When the gas-phase reaction GaMe2(tBu) → GaHMe2 + Me2C=CH2 is calculated with ωB97M(2)//PBE0-D3(BJ) (remark: not checked against measurements), the reaction enthalpy at 298 K is 85.1 kJ/mol.
We ran r2SCAN+rVV10 on a top Sn atom (originally bonded to 5 O and 1 F) carrying 2 Cl (the surface has 2 F fewer) on fluorinated rutile SnO2(110) (9.3 F/nm²) (lateral cell area of 1.29 nm²) (remark: a state may be metastable; sensitive to the slab's thickness) and found that its Bader charge of the Sn atom is 2.42 e, its total Bader charge of the ligands is -1.05 e, its outward displacement of the Sn atom is 0.81 Å, its length of the Sn atom's shortest bond to the surface is 2.08 Å and its number of the Sn atom's remaining bonds to the surface is 4.
When a Sb-for-Ga substitution in IGZO (InGaZnO4) [P2/m] (cation-ordered cell, M = 0 μB at charge +2, M = 1 μB at charge +1) is calculated with r²SCAN (remark: one charge is never the lowest (negative U); such values missed their lab check), the relaxation energy (charge +2, from the geometry of charge +1) is 1.15 eV, the Huang Rhys factor (charge +2, from the geometry of charge +1) is 35, the effective phonon energy (charge +2, along the +2/+1 configuration coordinate) is 28 meV and the effective phonon energy (charge +1, along the +2/+1 configuration coordinate) is 21 meV.
We ran CCSD(T)//ωB97X-D3(BJ) on the gas-phase dissociative ionization e⁻ + Ti(NH3) → Ti + NH3⁺ + 2 e⁻ (remark: not checked against measurements; a ground state's spin is unsure) and found that its thermochemical threshold energy at 0 K is 10.77 eV.
When HfCl4 adsorbed on a full inhibitor layer of benzaldehyde (bound by benzaldehyde → C7H5O* + ½ H2; 2.0 per nm²) on bare W(110) slab (lateral cell area: 1.48 nm²) is calculated with transition-state theory on rev-vdW-DF2//r2SCAN+rVV10 (remark: not checked against measurements; the inhibitors move aside, over an unknown barrier; with estimated vibrations), the Arrhenius activation energy of molecular desorption (250 °C) is 1.17 eV, the log10 of the rate constant of molecular desorption in s⁻¹ (150 °C) is 4.4, the log10 of the rate constant of molecular desorption in s⁻¹ (250 °C) is 7.1 and the log10 of the rate constant of molecular desorption in s⁻¹ (350 °C) is 8.9.
When Si-for-Sc substitution at the CSL interface of Al3Sc(111) and WC-type TaN(0001) (N-terminated) (substitutional at the most loosely packed Sc site, 0.87 nm² per solute, 1:4 supercell matching, rotation 0°, in-plane strain in TaN of -1.6% and -1.6%) is calculated with r²SCAN (remark: not checked against measurements; an idealized interface, with no sites tried inside the TaN), the segregation energy from a substitutional site in bulk Al3Sc (negative if bound) is -0.73 eV.
We ran r2SCAN ΔSCF on r2SCAN+rVV10 geometries on a Ti atom (bonded to 4 F, and to 2 O of the surface) of intact adsorbed TiF4 on silanol-terminated SiO2 (α-cristobalite, (101) face) with 4.9 single ≡Si–OH sites per nm² (coverage 0.61 × 10¹⁴ cm⁻²) (remark: not checked against measurements; less sure for a transition metal in a compound) and found that its initial-state part of the Ti 2p3/2 shift (relative to Ti bonded to 4 F in gaseous TiF4) is -0.08 eV.
We ran B2GP-PLYP-D3(BJ)//ωB97X-D3(BJ) on O atom elimination upon electron attachment to isolated CO(OH)2 yielding C(OH)2⁻ as fragments held weakly together (parent molecule: carbonic acid) (remark: not checked against measurements) and found that its thermochemical threshold energy at 0 K is 5.05 eV.
We ran HSE on an O vacancy near the interface of SiO2 deposited on the polar faces of GaN (GaN(0001)/a-SiO2, Ga face, interface 1, 4.4 Å into a-SiO2, site coordinated by 2 Si) (remark: one site in one model; the defect moves or rebonds away from this site) and found that its net spin moment (charge state +2) is 0.00 μB and its shortest distance across the vacancy, Si-Si (charge state +2) is 3.18 Å.
When interstitial C at the coincidence interface of Al-terminated θ-CuAl2(001) with O-terminated α-quartz SiO2(0001) (lowest-energy interstitial site, 1 solute per 1.08 nm², 3:5 surface-cell coincidence, twist 15°, SiO2 strain 3.5% and -0.4%) is calculated with r²SCAN (remark: not checked against measurements; an idealized interface, with no sites tried inside the SiO2; the partner has distorted), the segregation energy from an interstitial site in bulk CuAl2 (negative if bound) is -1.06 eV.
We ran ωB97M-V/SMD//B3LYP-D4 on the aqueous oxidation of the Si-H bond of Si(OSiH3)3-H (a cluster model of silicon's native oxide) by peracetic acid (3 additional explicit water molecules, 1 M etchant, stepwise oxidation) (remark: this method missed its lab check) and found that its electronic energy of the reactant complex relative to the separated reactants is -38.9 kJ/mol, its electronic energy of the first transition state relative to the separated reactants (Si-O forms and H transfer) is 9.4 kJ/mol, its electronic energy of the intermediate relative to the separated reactants (adduct) is 1.7 kJ/mol, its electronic energy of the second transition state relative to the separated reactants (H-O forms, Si-H breaks, O-O breaks and H transfer) is 39.3 kJ/mol and its electronic energy of the product complex relative to the separated reactants is -503.3 kJ/mol.
When a free-standing 0.72 nm thick (100) film of NiSi2 [Fm-3m] (5 atomic layers, both faces Si-terminated, 300 K, current along [011]) is calculated with PBEsol on rescaled r2SCAN geometries (remark: not checked against measurements), the ballistic conductance per width (Fermi level shifted by -0.2 eV) is 9.32 G₀/nm, the ballistic conductance per width (Fermi level shifted by -0.1 eV) is 9.21 G₀/nm, the ballistic conductance per width (Fermi level shifted by +0.1 eV) is 9.27 G₀/nm and the ballistic conductance per width (Fermi level shifted by +0.2 eV) is 9.37 G₀/nm.